DFT results

| Crystal | Symmetry | Theory | Result |
|---|---|---|---|
| Sn₃ZnBa₂ | Fmmm, No. 69 | r2SCAN | mean Bader charge (Ba) 1.25 e; mean Bader charge (Zn) -0.22 e; mean Bader charge (Sn) -0.76 e |
| TaMn₂O₅ | Cmcm, No. 63 | r²SCAN+U | mean Bader charge (Mn) 1.70 e; mean Bader charge (Ta) 3.01 e; mean Bader charge (O) -1.28 e |
| Sn₂Pd₇Ba₃ | R3̄m, No. 166 | r2SCAN | mean Bader charge (Ba) 1.21 e; mean Bader charge (Pd) -0.63 e; mean Bader charge (Sn) 0.38 e |
| IrCdLa₂O₆ | P2₁/c, No. 14 | r2SCAN | mean Bader charge (La) 2.16 e; mean Bader charge (Cd) 1.29 e; mean Bader charge (Ir) 1.71 e; mean Bader charge (O) -1.22 e |
| Fe31Si12 | P321 | r2SCAN | mean Bader charge (Fe) 0.11 e; mean Bader charge (Si) -0.29 e |
| InHf₃C₂ MAX phase | - | r2SCAN | mean Bader charge (Hf) 1.78 e; mean Bader charge (In) -0.94 e; mean Bader charge (C) -2.20 e |
| Al₈AgY₃ | R3m, No. 160 | r2SCAN | mean Bader charge (Y) 1.42 e; mean Bader charge (Ag) -0.46 e; mean Bader charge (Al) -0.48 e |
| Y2Pt9In | P4/mmm | r2SCAN | mean Bader charge (Y) 1.80 e; mean Bader charge (Pt) -0.53 e; mean Bader charge (In) 1.13 e |
| PdCoCs₂O₄ | C2/m, No. 12 | r²SCAN+U+rVV10 | mean Bader charge (Cs) 0.86 e; mean Bader charge (Co) 1.51 e; mean Bader charge (Pd) 0.85 e; mean Bader charge (O) -1.02 e |
| NaYP₂O₇ (sodium yttrium diphosphate) | P2₁, No. 4 | r2SCAN | mean Bader charge (Na) 0.90 e; mean Bader charge (Y) 2.38 e; mean Bader charge (P) 3.89 e; mean Bader charge (O) -1.58 e |
| PaRb₂I₂Br₄ | I4/mmm, No. 139 | r²SCAN+rVV10 | mean Bader charge (Rb) 0.88 e; mean Bader charge (Pa) 2.22 e; mean Bader charge (I) -0.64 e; mean Bader charge (Br) -0.67 e |
| MgY₂LaC | P4/mmm, No. 123 | r2SCAN | mean Bader charge (La) 1.03 e; mean Bader charge (Y) 1.35 e; mean Bader charge (Mg) -1.40 e; mean Bader charge (C) -2.34 e |
| CeSe₄Cl₆ | P1̄, No. 2 | r²SCAN+rVV10 | mean Bader charge (Ce) 2.20 e; mean Bader charge (Se) 0.34 e; mean Bader charge (Cl) -0.59 e |
| WMg₂Na₂O₆ | C2/m, No. 12 | r2SCAN | mean Bader charge (Na) 0.88 e; mean Bader charge (Mg) 1.76 e; mean Bader charge (W) 3.13 e; mean Bader charge (O) -1.40 e |
| PuHSe | P6̄m2, No. 187 | r2SCAN | mean Bader charge (Pu) 1.71 e; mean Bader charge (H) -0.57 e; mean Bader charge (Se) -1.14 e |
| In₄MgAgSe₈ | R3m, No. 160 | r²SCAN+rVV10 | mean Bader charge (Ag) 0.38 e; mean Bader charge (Mg) 1.67 e; mean Bader charge (In) 1.23 e; mean Bader charge (Se) -0.87 e |
| ordered Pd₃Te₀.₅Se₀.₅ | Amm2, No. 38 | r2SCAN | mean Bader charge (Pd) -0.04 e; mean Bader charge (Te) 0.37 e; mean Bader charge (Se) -0.13 e |
| InSr | I4/mmm, No. 139 | r2SCAN | mean Bader charge (Sr) 1.27 e; mean Bader charge (In) -1.27 e |
| ZnSc₂Ge₂ | P4/mbm, No. 127 | r2SCAN | mean Bader charge (Sc) 1.49 e; mean Bader charge (Zn) -0.29 e; mean Bader charge (Ge) -1.35 e |
| Mo₂O₁₃P₃ | P2₁/c, No. 14 | r²SCAN+U | mean Bader charge (Mo) 2.84 e; mean Bader charge (P) 3.91 e; mean Bader charge (O) -1.34 e |
| ZnAu₂Na₂ | Immm, No. 71 | r2SCAN | mean Bader charge (Na) 0.80 e; mean Bader charge (Au) -0.89 e; mean Bader charge (Zn) 0.19 e |
| Pt₂IrNi₉ | P4/mmm, No. 123 | r2SCAN | mean Bader charge (Ni) 0.22 e; mean Bader charge (Ir) -0.54 e; mean Bader charge (Pt) -0.70 e |
| CaNi6Sn6 | Immm | r2SCAN | mean Bader charge (Ca) 1.28 e; mean Bader charge (Ni) -0.31 e; mean Bader charge (Sn) 0.10 e |
| Zr₂CrS₄ | C2/m, No. 12 | r2SCAN | mean Bader charge (Cr) 1.19 e; mean Bader charge (Zr) 1.92 e; mean Bader charge (S) -1.26 e |
| W₂CsO₆ | I4₁/amd, No. 141 | r²SCAN+U | mean Bader charge (Cs) 0.92 e; mean Bader charge (W) 3.10 e; mean Bader charge (O) -1.19 e |
| RaAuF6 | P-1 | r2SCAN | mean Bader charge (Ra) 1.82 e; mean Bader charge (Au) 1.89 e; mean Bader charge (F) -0.62 e |
| N₂H₂₀B₁₂ | Fm3̄, No. 202 | r²SCAN+rVV10 | mean Bader charge (N) -1.14 e; mean Bader charge (H) -0.18 e; mean Bader charge (B) 0.50 e |
| PaBa₂Sb₃ | C2/m, No. 12 | r²SCAN+rVV10 | mean Bader charge (Ba) 1.30 e; mean Bader charge (Pa) 1.71 e; mean Bader charge (Sb) -1.44 e |
| Ag₆Sc₂Y | C2/m, No. 12 | r2SCAN | mean Bader charge (Y) 1.66 e; mean Bader charge (Sc) 1.57 e; mean Bader charge (Ag) -0.80 e |
| Co₇La₃B₂ | C2/m, No. 12 | r2SCAN | mean Bader charge (La) 1.13 e; mean Bader charge (Co) -0.33 e; mean Bader charge (B) -0.53 e |
| AlGaIr₂Mn₂Ta₂ | P4̄m2, No. 115 | r2SCAN | mean Bader charge (Ta) 1.34 e; mean Bader charge (Mn) -0.21 e; mean Bader charge (Ir) -2.32 e; mean Bader charge (Ga) 0.37 e; mean Bader charge (Al) 2.01 e |
| Rh₂Eu₅ | C2/c, No. 15 | r2SCAN | mean Bader charge (Eu) 0.85 e; mean Bader charge (Rh) -2.11 e |